Task: estimate the DFT-PBE result for GaAlSbBi (P3m1, no. 156).
Answer: unit-cell parameter a 4.460 Å, c lattice constant 7.355 Å, density ρ 5.600 g/cm3, mean nearest-neighbour (NN) spacing 2.727 Å, minimum first-shell distance around Bi 2.752 Å and maximum first-shell Bi–neighbour separation r_max 2.786 Å

Q: What does DFT-PBEsol give for MoWN₂ (P3̄m1, no. 164)?
A: The near-Fermi-level density of states (DOS, window half-width ≈ 0.2 eV) is 0.434 states/eV per atom and the average band velocity magnitude at E_F is 7.435 10⁵ m/s.